First-principles data

When Zn vacancy in Zn4TeSe3 (R3m) (site 3a at 0 0 0) is calculated with r²SCAN+rVV10 with HSE06 band edges (remark: further charges may be stable), the charge-state transition level (-1/-2) referenced to the VBM is 0.71 eV and the charge-state transition level (-1/-2) under the CBM is 0.81 eV.
When W<sub>Nb</sub> in orthorhombic CuNbS<sub>3</sub> (Pnma) is calculated with HSE06 (remark: further charges may be stable), the charge-state transition level (+1/0) referenced to the VBM is 0.53 eV and the donor ionization energy (+1/0) is 0.48 eV.